[DFT (PBEsol)] Mg3P2 (P-3m1), (11-20) surface, 6.2 Å film: IP = 4.66 eV
[DFT (PBE)] ScZnAlO4 (R3m), (11-20) surface, 4.8 Å film: IP = 5.57 eV
[PBE+D3(BJ)] Al3PAsSb (Imm2), (010) slab, 8.2 Å film: IP = 5.03 eV
[vdW-DF-cx] RbSn3 (P63/mmc), (0001) slab, 5.4 Å film: IP = 3.24 eV
[DFT (PBE)] SnBiSbTe4, freestanding sheet: IP = 5.05 eV
[HSE06@PBE] BaTe, (110) slab, about 10 Å thick: IP = 4.49 eV
[DFT (PBE)] Cs2BrCl (R-3m), (11-20) surface, 10.0 Å film: IP = 5.33 eV
[DFT (PBEsol)] Y2ScGaN4 (R3m), (11-20) surface, 4.9 Å film: IP = 3.43 eV